DFT-r2SCAN predicts that NiRhPt$_{14}$ (space group Amm2, orthorhombic) has a mean atomic volume of 15.1 Å^3/atom.
r²SCAN+rVV10 gives BiAsSe$_{3}$ (space group P2$_{1}$/m, monoclinic) a mean atomic volume of 30.8 Å^3/atom.
DFT-r2SCAN predicts that PdAu$_{4}$Zn$_{3}$ (space group I4/mmm, tetragonal) has a mean atomic volume of 15.8 Å^3/atom.
DFT-r2SCAN predicts that Eu$_{5}$Ge$_{3}$ (space group I4/mcm, tetragonal) has a mean atomic volume of 28.9 Å^3/atom.
DFT-r2SCAN gives CaCu$_{2}$As$_{2}$ (space group P4/nmm, tetragonal) a mean atomic volume of 17.6 Å^3/atom.
DFT-r2SCAN gives CsBiSiO$_{4}$ (space group P2$_{1}$/m, monoclinic) a mean atomic volume of 19.0 Å^3/atom.
r²SCAN+rVV10 predicts that Na$_{3}$Sn$_{2}$TaSe$_{6}$ (space group C2/m, monoclinic) has a mean atomic volume of 24.4 Å^3/atom.
DFT-r2SCAN predicts that Mg$_{2}$Zr$_{2}$Zn (space group I4/mmm, tetragonal) has a mean atomic volume of 20.6 Å^3/atom.
DFT-r2SCAN gives Cs$_{2}$GeF$_{4}$ (space group P2$_{1}$/m, monoclinic) a mean atomic volume of 30.0 Å^3/atom.
r²SCAN+U+rVV10 gives NaCuCl$_{3}$ (space group P$\bar{1}$, triclinic) a mean atomic volume of 22.3 Å^3/atom.
DFT-r2SCAN gives ZrTi$_{2}$Al$_{4}$ (space group I4/mmm, tetragonal) a mean atomic volume of 17.2 Å^3/atom.
DFT-r2SCAN predicts that V$_{4}$W$_{5}$Mo$_{2}$ (space group C2/m, monoclinic) has a mean atomic volume of 14.9 Å^3/atom.
DFT-r2SCAN gives Sc$_{3}$Hf$_{4}$NbN$_{8}$ (space group R$\bar{3}$m, rhombohedral) a mean atomic volume of 11.4 Å^3/atom.
DFT-r2SCAN gives ZrRhSi (space group P$\bar{6}$2m, hexagonal) a mean atomic volume of 15.9 Å^3/atom.
r²SCAN+rVV10 gives CaRhBi$_{2}$ (space group P4/nmm, tetragonal) a mean atomic volume of 25.3 Å^3/atom.
r²SCAN+rVV10 gives Sc4BiSb3 (space group I4/mmm) a mean atomic volume of 25.6 Å^3/atom.